formula	space group	system	functional	remark	Voronoi spin population of the atom [electrons]
ferroelectric orthorhombic hafnia	-	fluorine substituting for oxygen complexed with yttrium substituting for hafnium, charge +1, spin 1/2, on the O site with 3 Hf at a mean 2.10 Å, about C1 symmetry, nucleus: F with 2 Hf at 2.18 to 2.23 Å, 1 Y at 2.20 Å and 1 O at 2.40 Å, part of the defect, 3.16 Å from the atom with the most spin	PBEsol on HSE06 geometries	the electron may be partly the host's own	0.000
4H-SiC	P63mc	B on C's site next to Sc on Si's site, 4H polytype, charge -1, spin 1/2, on the hexagonal site of C and the quasi-cubic site of Si, about Cs symmetry, nucleus: Si with 3 C at 1.88 to 1.89 Å and 1 B at 1.90 Å, 1.9 Å from the atom with the most spin, mean of 2 alike	DD-PBE0 on HSE06 geometries	-	0.011